First-principles data

According to PBEsol, Cu2GaAlO4 (P2/m) has an elastic Debye temperature of 536.4 K.
According to SevenNet-l3i5 (machine-learned potential), MgZnO$_2$ (#156) has an elastic Debye temperature of 467.6 K.
According to PBEsol, HfZrN$_2$ (#123) has an elastic Debye temperature of 573.7 K.
According to PBEsol, CdBe3SSe3 (R3m) has an elastic Debye temperature of 351.4 K.